DFT results

We ran PBEsol on HSE06 geometries on a substitutional Tc impurity at the Zr site in monoclinic zirconium(IV) oxide (charge +1, spin 1, about C1 symmetry) and found that its total spin population on the O atoms is 0.50 electrons, its total spin population on the Tc atoms is 1.45 electrons and its total spin population on the Zr atoms is 0.06 electrons.
We ran r2SCAN on HSE06 geometries on a substitutional vanadium impurity at the Ti site in anatase (titanium(IV) oxide) (charge 0, spin 1/2, about Cs symmetry) and found that its total spin population on the O atoms is -0.01 electrons, its total spin population on the Ti atoms is 0.07 electrons and its total spin population on the V atoms is 0.95 electrons.
When a substitutional Tc impurity at the Si site in α-quartz silicon(IV) oxide in P3_221 (charge -1, spin 2, about C2 symmetry) is calculated with r2SCAN on HSE06 geometries, the total spin population on the O atoms is 0.72 electrons, the total spin population on the Si atoms is 0.06 electrons and the total spin population on the Tc atoms is 3.22 electrons.